Simulation summary

* ilmenite-type TiZnO3: DFT (r2SCAN) (remark: doubtful) average electron effective mass 3.20 m₀
* Au2MgSiS4 (No. 121): DFT (LDA) average electron effective mass 0.13 m₀
* CdS (No. 160), +3% uniaxial strain along [1-100], other dimensions held: DFT-PBEsol average electron effective mass 0.11 m₀; vs experimental value: unstrained CdS (wurtzite, P63mc): electron mass 0.21 m_e (300 K)
* TiLiNaTeO6 (No. 146): DFT-PBEsol (remark: doubtful) average electron effective mass 0.87 m₀